DFT results

When TiO2 (anatase, 16 f.u.) with La on 1 of the Ti sites and Cl on 1 of the O sites (lowest-energy configuration found, zero stress, space group P1, axes of the ideal anatase cell with a ≤ b) is calculated with r2SCAN+rVV10 (remark: not checked against measurements; includes local shifts around the defects), the average polar shift of Ti in the a direction is 0.009 Å, the mean Ti polar displacement ⟨ub⟩ is 0.046 Å and the mean Ti polar displacement along the c axis is 0.058 Å.

When the reaction Ti(NMe2)3* + F* + HNMe2(g) → Ti(NMe2)4* + HF(g) at a top Ti atom (originally bonded to 4 O and 2 F) on fluorinated anatase TiO2(101), with 10.3 F per nm² (1.16 nm² cell) is calculated with r2SCAN+rVV10 (remark: not checked against measurements; a state may be metastable), the ligand-uptake reaction energy is 1.90 eV.